PET-MAD-S 1.6 (machine-learned potential) gives NaTl2AlF6 (space group Fm-3m) a mean atomic volume of 14.3 Å^3/atom.

PBEsol gives RbCl3 (space group P-1) a mean atomic volume of 38.5 Å^3/atom.

PBEsol predicts that Y2Pd3ZnSi4 (space group P-4m2) has an average DOS within approximately ±0.4 eV of the Fermi level of 0.332 states/eV per atom.

HSE06 gives the (110) surface of FePd2Cu (space group P4/mmm) (3.8 Å film) a calculated E_gap of 0.00 eV.

PBEsol gives Pt2Ag (space group P-3m1) a mean atomic volume of 15.4 Å^3/atom.

PBEsol gives neutral antisite Pt on the Sb sublattice in PtSiSb (space group Pbca) (24-atom simulation cell, with respect to the elemental phases) a ΔEf of 1.59 eV.

r2SCAN+SOC predicts that the (110) Y4Au3Zn surface (space group P4/mmm) (7.5 Å slab) (remark: doubtful: it includes the strain energy of another functional's geometry) has a surface formation energy of 1.13 J/m2.

r2SCAN+rVV10 predicts that LiCuRuBr6 (space group R3) (remark: doubtful: it includes the strain energy of another functional's geometry) has a ΔHf of -0.91 eV per atom.

PBEsol gives the (001) surface of DyNiIn2 (space group Cmcm) (7.4 Å film) an average DOS within approximately ±0.2 eV of the Fermi level of 2.230 states/eV per atom, a spin polarization near the Fermi level of -72.94 % and a largest atomic spin magnetic moment of 4.571 μB.

mBEEF gives the (110) surface of LiNi2Si (space group Fm-3m) (5.8 Å film) (remark: doubtful: it includes the strain energy of another functional's geometry) a surface formation energy of 1.50 J/m2.

r2SCAN+rVV10 gives Bi4TeSe5 (space group Cm) a me* of 0.14 m0.

HSE06 gives YAlSi (space group P31m) an average DOS within approximately ±0.4 eV of the Fermi level of 0.323 states/eV per atom.

PBEsol predicts that BaMgBiH (space group P3m1) has a lowest zone-centre optic mode frequency (negative when imaginary) of 76.23 cm⁻¹.

MEAM (force field) gives the (11-20) MnFeNi2 surface (space group R3m) (7.3 Å slab) a surface formation energy of 1.94 J/m2.

PET-OMat-S (machine-learned potential) gives Ti2Ni3Cu (space group P-3m1) an elastic stiffness c44 of 24.56 GPa, a VRH Poisson's ratio of 0.385, a longitudinal wave speed cL in a polycrystal of 5.469 km/s, a speed of sound (shear waves, polycrystal) of 2.361 km/s and a Debye temperature derived from elastic moduli of 340.8 K.

r2SCAN0 gives S substituting for O in K5PtAuO2 (space group P4/mmm) (25% S) (remark: doubtful) a calculated widest DOS gap near the Fermi level EF of 1.844 eV.

r2SCAN predicts that Cu4Ge2SeS5 (space group P1) has a me* of 0.10 m0.

PET-OMat-S (machine-learned potential) predicts that a neutral vacancy on the Ta sublattice in Ta3Mo5 (space group Im-3m) (Ta-rich environment, 32 atoms per supercell) has a ΔEf of 4.48 eV.

PBEsol predicts that the (100) Pd4Au3Al surface (space group I4/mmm) (8.2 Å slab) has a surface formation energy of 1.55 J/m2.

r2SCAN+SOC predicts that the (11-20) Ca4Ag2InGa surface (space group R-3m) (5.2 Å slab) has a work function of 3.02 eV.

MS0 predicts that a neutral Mg-on-In antisite in Ca3Mg3In2 (space group P-62m) (24-atom cell, from the pure elements) (remark: doubtful: it includes the strain energy of another functional's geometry) has a ΔEf of 0.95 eV.

r2SCAN gives LaZnGe (space group Cmcm) a K0 of 77 GPa.

r2SCAN gives W2CoNi2Si4 (space group Imm2) a lattice parameter a of 3.705 Å, a unit-cell parameter b of 5.580 Å, a c-axis length of 12.13 Å, a ρ of 8.688 g/cm³, an average distance from each atom to its closest neighbor of 2.337 Å and an average distance from W to its 9 nearest neighbors of 2.593 Å.

r2SCAN+rVV10 predicts that the (110) Ti5Mn4Co surface (space group P4/mmm) (8.3 Å slab) (remark: doubtful: it includes the strain energy of another functional's geometry) has a surface formation energy of 2.31 J/m2.